{"compound": "intermetallic Ni2CuAl4 (11-20) surface", "space_group": "R3m, no. 160", "system": "thickness t = 6.9 Å", "method": "r2SCAN+rVV10", "density of states within about 0.2 eV of the Fermi level [states/eV per atom]": 0.527}
{"compound": "SrAu3", "space_group": "R-3m", "method": "PBEsol", "density of states within about 0.2 eV of the Fermi level [states/eV per atom]": 0.338, "mean Fermi velocity [10⁵ m/s]": 8.099}
{"compound": "intermetallic SrMgAg2Ga2 (10-10) surface", "space_group": "P-3m1, no. 164", "system": "thickness t = 11.6 Å", "method": "r²SCAN", "density of states within about 0.2 eV of the Fermi level [states/eV per atom]": 0.505}
{"compound": "intermetallic Sr2PdIn2", "system": "thin (001)-oriented layer, about 11 Å thick, orientation given in the ordered crystal's axes, with aluminum in place of the outermost indium", "method": "r²SCAN", "density of states within about 0.2 eV of the Fermi level [states/eV per atom]": 0.665}
{"compound": "intermetallic Ti3RhZn2", "space_group": "P4mm, no. 99", "method": "BLYP", "density of states within about 0.2 eV of the Fermi level [states/eV per atom]": 0.731}
{"compound": "TaNi", "space_group": "P4/nmm", "method": "PBEsol", "density of states within about 0.2 eV of the Fermi level [states/eV per atom]": 0.542, "mean Fermi velocity [10⁵ m/s]": 4.344, "shear modulus (Hill average) [GPa]": 86.96, "Young's modulus (Hill average) [GPa]": 231.7, "elastic constant C11 [GPa]": 298.1, "elastic constant C12 [GPa]": 205.7}
{"compound": "intermetallic BaSrMgPd (11-20) surface", "space_group": "R3m, no. 160", "system": "thickness t = 11.4 Å", "method": "r2SCAN+SOC", "density of states within about 0.2 eV of the Fermi level [states/eV per atom]": 0.659}
{"compound": "intermetallic Ca2Pd6Ga (001) surface", "space_group": "C2/m, no. 12", "system": "thickness t = 5.9 Å", "method": "PBEsol", "density of states within about 0.2 eV of the Fermi level [states/eV per atom]": 0.280}
{"compound": "intermetallic Au2Al (110) surface", "space_group": "Fm-3m, no. 225", "system": "thickness t = 17.0 Å", "method": "LDA", "density of states within about 0.2 eV of the Fermi level [states/eV per atom]": 0.354}
{"compound": "intermetallic Au4Cu2Zn3 (010) surface", "space_group": "C2/m, no. 12", "system": "thickness t = 3.8 Å", "method": "PBEsol", "remark": "doubtful", "density of states within about 0.2 eV of the Fermi level [states/eV per atom]": 0.386}
{"compound": "cubic SnNi2U", "method": "LDA", "density of states within about 0.2 eV of the Fermi level [states/eV per atom]": 1.360, "mean Fermi velocity [10⁵ m/s]": 1.729}
{"compound": "AuAgCuIn", "space_group": "P3m1", "system": "(11-20) surface, 7.5 Å film", "method": "HSE06", "density of states within about 0.2 eV of the Fermi level [states/eV per atom]": 0.276}
{"compound": "Y4ScAs5", "space_group": "I4/m", "method": "r²SCAN", "density of states within about 0.2 eV of the Fermi level [states/eV per atom]": 0.086}
{"compound": "V3W3N4 (vanadium tungsten nitride)", "space_group": "P4mm, no. 99", "system": "(110) surface, thickness t = 8.2 Å", "method": "HSE06", "density of states within about 0.2 eV of the Fermi level [states/eV per atom]": 0.472}
{"compound": "intermetallic BaAuSn (11-20) surface", "space_group": "P63/mmc, no. 194", "system": "thickness t = 7.0 Å", "method": "PBEsol", "remark": "doubtful", "density of states within about 0.2 eV of the Fermi level [states/eV per atom]": 1.113}
{"compound": "CsCl-type ZnEr", "method": "BEEF-vdW", "density of states within about 0.2 eV of the Fermi level [states/eV per atom]": 2.792, "mean Fermi velocity [10⁵ m/s]": 1.054, "spin polarisation near the Fermi level [%]": -77.87, "largest spin moment on one atom [μB]": 2.415}
{"compound": "Cu8Ge (copper germanide)", "space_group": "I4/mmm, no. 139", "method": "HSE06", "density of states within about 0.2 eV of the Fermi level [states/eV per atom]": 0.212}
{"compound": "intermetallic Y3Ni2AuIn3 (10-10) surface", "space_group": "P-62m, no. 189", "system": "thickness t = 6.5 Å", "method": "vdW-DF2", "remark": "doubtful", "density of states within about 0.2 eV of the Fermi level [states/eV per atom]": 0.993}
{"compound": "Mo2Si3C5", "space_group": "Imm2", "system": "(010) surface, 15.3 Å film", "method": "LDA", "density of states within about 0.2 eV of the Fermi level [states/eV per atom]": 0.552}
{"compound": "ordered Zr0.2Ti0.8 (110) surface", "space_group": "I4/m, no. 87", "system": "thickness t = 13.9 Å", "method": "optB88-vdW", "density of states within about 0.2 eV of the Fermi level [states/eV per atom]": 1.556}
{"compound": "intermetallic Nb2Rh (101) surface", "space_group": "I4/mcm, no. 140", "system": "thickness t = 6.0 Å", "method": "r2SCAN+SOC", "density of states within about 0.2 eV of the Fermi level [states/eV per atom]": 0.992}
{"compound": "L10 HgPt (110) surface", "system": "thickness t = 4.2 Å", "method": "HSE06", "remark": "doubtful", "density of states within about 0.2 eV of the Fermi level [states/eV per atom]": 0.276}
{"compound": "La4SbSe2S (110) surface", "space_group": "Imma, no. 74", "system": "thickness t = 15.2 Å", "method": "PBEsol", "remark": "doubtful", "density of states within about 0.2 eV of the Fermi level [states/eV per atom]": 0.507}
{"compound": "Ta2V2CN3", "space_group": "P3m1", "method": "HSE06", "density of states within about 0.2 eV of the Fermi level [states/eV per atom]": 0.417}